Simulation summary

- Rb2GeClBr5 (space group I4mm), +2.4% biaxial strain in the (001) plane, other dimensions held: r²SCAN (remark: doubtful) hole conductivity effective mass (directional harmonic mean) 1.354 m_e
- Al<sub>2</sub>Ca<sub>2</sub>SiGeO<sub>8</sub>F<sub>2</sub> (space group C2, #5): GGA-PBEsol bulk elastic modulus 123 GPa